SrSnSe2 (Cm) by r2SCAN0 → calculated minimum vertical band gap 1.610 eV